Simulation summary

[HSE06-D3(BJ)//r²SCAN+rVV10 with a CCSD(T) cluster correction] Si(111):F (1 F per top Si), etch step (*Si)3SiF + MeOH(g) → (*Si)3Si(OCH3) + HF(g) (MeOH replacing F), cell area 1.15 nm² (remark: not checked against measurements): binding energy of the reactant to the surface (negative if bound) = -0.30 eV, E(separated products) − E(separated reactants) = 0.04 eV, energy change on forming the adsorbed products from the separated reactants = -0.07 eV, energy required to desorb the volatile reaction product = 0.11 eV
[HISS] ordered Hf0.5Zr0.5O2 in Pc, Ga dopant on a Hf site (Ga_Hf), spin magnetic moments of 2 and 1 μB in charge states +1 and 0, respectively, metastable in charge state +1 (remark: the same atoms are lower as another defect): configuration coordinate displacement ΔQ for the +1/0 transition = 3.42 amu^½ Å, largest atomic displacement between the +1 and 0 charge states = 0.17 Å
[r²SCAN] cobalt monosilicide (CoSi) in P2_13, Co vacancy (V_Co) (remark: this method missed its lab check on diffusion in compounds): diffusion energy barrier = 3.32 eV, sum of defect formation energy and migration barrier, stoichiometric crystal at 300 °C = 4.42 eV
[optB86b-vdW] 2L α-In2Se3 (AbBcA/BaCcB, tetrahedral sides outward), under -1% biaxial strain, stacking listed bottom to top, anions in uppercase (remark: not checked against measurements; a layer's own planes slip at some shifts, so it may keep its form only by symmetry): Δφ (electrostatic potential in vacuum, above minus below) = 29.4 mV, wavenumber of the rigid-layer shear mode = 12.7 1/cm, interlayer breathing mode frequency in the rigid-layer approximation = 21.9 1/cm, electrostatic potential offset Δφ of the upper layer relative to the lower (averaged over atomic positions) = 29.7 mV